Computed values

compound & space group & method & interband part of Im ε(ω) at a photon energy of 3 eV & interband part of Im ε(ω) at a photon energy of 5 eV \\
\hline
ZrVAs & I4/mmm & r2SCAN & 12 & 10 \\